Calculated properties

1. AlBN2 (P-4m2): rev-vdW-DF2 (remark: doubtful: it includes the strain energy of another functional's geometry) enthalpy of mixing ΔH_mix from the F-43m end members BN and AlN 332.8 meV/atom